| compound | symmetry | case | functional | ionization energy [eV] |
|---|---|---|---|---|
| SiGeO4 | P-421m | (100) surface, 6.5 Å film | PBE+D3(BJ) | 8.43 |
| orthorhombic CuSrO2 | - | (001) surface plane, film thickness 4.0 Å | PBEsol | 4.29 |